Calculated properties

Q: What does LAK on r2SCAN geometries give for an O atom (bonded to 1 In and 3 Zn; 3.87 Å from the defect) at interstitial H (charge -1; as a hydroxyl; nearest metals Zn at 2.6 Å, Zn at 2.6 Å, Ga at 2.6 Å, Ga at 2.6 Å and In at 2.9 Å) in amorphous phase of In-Ga-Zn-O with 1:1:2 cation stoichiometry (remark: such values missed their lab check; a learned potential made the glass; metals trap two of the electrons, and in HSE06 such forms are almost never as stable as charge +1; includes a lasting rearrangement of the glass)?
A: The C_Q(¹⁷O) is -3.20 MHz.

Task: estimate the PBE0-D3(BJ) result for the gas-phase reaction SiH3Me → SiHMe + H2 (remark: the same calculation in ωB97M-V missed its lab check; the saddle lies below the separated products).
Answer: ΔH‡ (298 K), one step 242.5 kJ/mol and activation entropy ΔS‡ at T = 298 K and p = 1 bar for a single step 17 J/(mol K)